* the reaction CHCCHCHCO* → CHCCHCHC* + O* on Ir(100): rev-vdW-DF2 (remark: this method missed its lab check) E_a from the adsorbed reactant 0.78 eV
* Cu(dmap)2* to Cu(CH3N(CH3)CH2CH(CH2)O)(dmap)* + H* step on Al-terminated θ-CuAl2(001) at a C2H5 precoverage of 2.7 per nm², 1.83 nm² cell, dmap: 1-dimethylamino-2-propoxide: optB88-vdW//rev-vdW-DF2 (remark: the same calculation in rev-vdW-DF2 missed its lab check on clean surfaces' barriers; the surface itself rearranges; an adsorbed state may be short-lived) E_a from the adsorbed reactant 1.59 eV
* dissociation of adsorbed H2 into 2 H adatoms on Mo(110) with CH2CHCHCH2 preadsorbed at 1.8 nm⁻², surface cell area 1.12 nm²: RPBE//rev-vdW-DF2 (remark: the layer has a lower arrangement that the search missed) E_a from the adsorbed reactant 0.13 eV, reverse activation barrier from the separately adsorbed products 1.15 eV, E_TS relative to the gas-phase reactant -0.09 eV
* reaction Ni(Me-amd)2* → Ni(CH3NC(CH3)NCH2)(Me-amd)* + H* on Al/Ni-terminated NiAl(110) precovered with 11.0 H per nm², 1.64 nm² cell, Me-amd: N,N'-dimethylacetamidinate: optB88-vdW//rev-vdW-DF2 (remark: the same calculation in rev-vdW-DF2 missed its lab check on clean surfaces' barriers) E_a from the adsorbed reactant 1.97 eV, E_TS relative to the gas-phase reactant -1.62 eV
* on Rh(100), the step Rh(cyclo-CCH2CH2CHCHCH2CH2CH)(a) → Rh(a) + cyclo-CCH2CH2CHCHCH2CH2CH(a): RPBE//rev-vdW-DF2 E_a from the adsorbed reactant 1.44 eV
* CHNH* fragmentation step giving CH* + NH* on a RuAl(110) slab with an Al/Ru mixed termination: RPBE//rev-vdW-DF2 E_a from the adsorbed reactant 0.88 eV
* reaction MoHCp2* → MoH(Cp)* + (Cp)* on Si-terminated Mo5Si3(110): RPBE//rev-vdW-DF2 (remark: the barrier may be far too high, as the path may not begin at the reactant's lowest pose) E_a from the adsorbed reactant 0.55 eV
* reaction SiH3SiH2SiH2* → SiH2SiH2* + SiH3* on Mo/Si-terminated tetragonal MoSi2(110): r2SCAN+rVV10//rev-vdW-DF2 (remark: the same calculation in rev-vdW-DF2 missed its lab check; a bond is so stretched that an adsorbate may be little more than its pieces) E_a from the adsorbed reactant 0.53 eV
* reaction Ru(cymene)(chd)* → Ru(cymene)* + chd* on Ru(10-15) precovered with 5.9 O per nm², 1.69 nm² cell, chd: 1,3-cyclohexadiene, cymene: p-cymene: optB88-vdW//rev-vdW-DF2 (remark: the same calculation in rev-vdW-DF2 missed its lab check on clean surfaces' barriers; the layer rearranges into a higher form than its reference, and a lower one may exist; an adsorbate's ring lies on the surface, and has nearly left its metal; an adsorbed state may be short-lived; it may split as it lands; the barrier may be far too high, as the path may not begin at the reactant's lowest pose; the search may have missed a lower arrangement of the layer) E_a from the adsorbed reactant 0.53 eV
* reaction Ni(EtCp)2* → Ni(cyclo[C(CHCH3)CHCHCHCH])(EtCp)* + H* on Ni/Si-terminated NiSi(111) precovered with 3.9 I per nm², surface cell area 1.54 nm²: r2SCAN+rVV10//rev-vdW-DF2 (remark: the same calculation in rev-vdW-DF2 missed its lab check on clean surfaces' barriers; the layer rearranges into a higher form than its reference, and a lower one may exist) E_a from the adsorbed reactant 1.02 eV, change in transition-state energy from the clean surface, with both energies relative to the gas 0.43 eV
* Ti(CH3)Cl3(ads) → Ti(CH2)Cl3(ads) + H(ads) on Al-terminated Al3Ti(110), C2H5-precovered at 5.7 nm⁻², surface cell area 1.4 nm²: rev-vdW-DF2 (remark: this method missed its lab check on clean surfaces' barriers; an adsorbed state may be short-lived; the layer rearranges into a higher form than its reference, and a lower one may exist; a lower path may have been missed) E_a from the adsorbed reactant 2.06 eV
* the reaction SiH3N(CH3)2* → N(CH3)2* + SiH3* on Si-terminated PtSi(011) (axes b < a < c) precovered with 3.8 CH3 per nm², 1.58 nm² cell: RPBE//rev-vdW-DF2 (remark: the reactant is unbound in this method, so this means little) E_a from the adsorbed reactant 0.45 eV
* the reaction Si(CH3)3(OC(CF3)(CHC(CF3)(O)))* → Si(CH3)2(OC(CF3)(CHC(CF3)(O)))* + CH3* on Cu(111): optB88-vdW//rev-vdW-DF2 (remark: the same calculation in rev-vdW-DF2 missed its lab check) E_a from the adsorbed reactant 1.85 eV, E_TS relative to the gas-phase reactant 0.85 eV
* SiHF3* → SiHF2* + F* elementary reaction on Si-terminated ZrSi2 ((021) facet, axes c < a < b): RPBE//rev-vdW-DF2 (remark: DFT didn't follow the whole path) E_a from the adsorbed reactant 0.93 eV, E_TS relative to the gas-phase reactant 1.00 eV